A substitutional chlorine impurity at the oxygen site in β-Ga<sub>2</sub>O<sub>3</sub> (space group C2/m) (charge +1, at a 3-fold site of O, Cs symmetry) was studied in PBEsol at r2SCAN's lattice, where its minimum Cl-Ga bond distance at the defect site equals 2.287 Å. Within r2SCAN+rVV10, a Cl atom (bonded to Ga, and to Si of the surface) of intact adsorbed GaCl3 on clean (010) face of orthorhombic NiSi (Pnma, shortest axis b) (coverage 0.89 per nm²) (remark: the thin slab distorts; the surface is metastable, as it has a lower form; partly dissociated, with a bond stretched by over 18%; at best metastable, as a reacted form is lower) is found to have a chlorine–gallium bond length of 2.49 Å, an adsorbate–substrate bond distance d(Cl–Si) of 2.21 Å and a height h above the top non-H atom of the adsorbate-free slab of 2.0 Å.